Simulation summary

cubic ZrO₂ (111) slab model (space group P4̄3m, 4 cation layers, no substrate), bare, held to its symmetry by one-shot HSE06 on r2SCAN+rVV10 orbitals and geometries (remark: not checked against measurements; keeps its phase only while its symmetry is held; the k-mesh can miss a band edge) => electron affinity from the bulk band edge for the surface with the higher vacuum level 2.51 eV, bulk-based EA of the surface with the lower E_vac 2.45 eV
a free-standing (011) film of 8 cation layers cut from monoclinic (P21/c) HfO2, bare by HSE06 on r2SCAN+rVV10 geometries (remark: not checked against measurements; the k-mesh can miss a band edge) => E_vac − E_CBM(bulk) averaged over both faces 1.37 eV
a free-standing (210) film of 3 cation layers cut from brookite (Pbca) TiO2, indexed on a 9.2 × 5.4 × 5.1 Å cell, bare by one-shot HSE06 on r2SCAN+rVV10 orbitals and geometries (remark: not checked against measurements; one-shot gaps come out too wide in this compound; the k-mesh can miss a band edge) => EA (average of both surfaces) 3.86 eV, calculated bandgap energy (counting any surface states) 4.49 eV
free-standing (110) slab of tetragonal (P42/nmc) Hf₀.₅Zr₀.₅O₂ with 6 cation layers, indexed on a 3.6 × 3.6 × 5.2 Å cell, Hf and Zr in alternate planes, at +1.5% biaxial strain, bare, held to its symmetry by HSE06 on r2SCAN+rVV10 geometries (remark: not checked against measurements; keeps its phase only while its symmetry is held; the k-mesh can miss a band edge) => E_vac − E_CBM(bulk) averaged over both faces 2.84 eV
free-standing Al₂O₃(001) (θ parent phase, C2/m, thickness of 6 cation layers), indexed on a 11.8 × 2.9 × 5.6 Å cell, 2×1 cell, with 1 H2O taken up on each face per 34 Å² cell by r2SCAN+rVV10 (remark: not checked against measurements; sensitive to the arrangement of H; the k-mesh can miss a band edge) => E_vac − E_CBM(bulk) averaged over both faces 1.44 eV
free-standing (100) nanosheet of β-Ga₂O₃ (C2/m) containing 6 layers of cations, indexed on a 12.2 × 3.0 × 5.8 Å cell, 2×1 cell, with 1 × (O replaced by 2 Cl) on each face per 35 Å² cell by r2SCAN+rVV10 (remark: not checked against measurements; the k-mesh can miss a band edge) => E_vac − E_CBM(bulk) averaged over both faces 6.25 eV
a free-standing (100) film of 6 cation layers cut from cubic (fluorite, Fm-3m) CeO2, with 2 H2O taken up on each face per 29 Å² cell by one-shot HSE06 on r2SCAN+rVV10 orbitals and geometries (remark: not checked against measurements; sensitive to the arrangement of H; one-shot gaps come out too wide in this compound; the k-mesh can miss a band edge) => E_vac − E_CBM(bulk) averaged over both faces 2.40 eV